Computed values

We ran DFT (r2SCAN) on an O atom (bonded to 1 Ga and 2 Zn; to 1 Ga and 3 Zn without the defect; 3.20 Å from the defect) at an O vacancy holding two H (charge 0; as two H on metals; the missing O was bonded to 2 Ga and 1 Zn; nearest metals Zn at 1.7 Å, Ga at 2.0 Å, Ga at 2.7 Å, Zn at 2.8 Å and Zn at 3.5 Å) in a-InGaZnO4 (low density, 5.24 g/cc) (remark: such values missed their lab check; a learned potential made the glass; includes a lasting rearrangement of the glass) and found that its ¹⁷O quadrupolar coupling constant C_Q is 4.34 MHz and its η (EFG) is 0.35.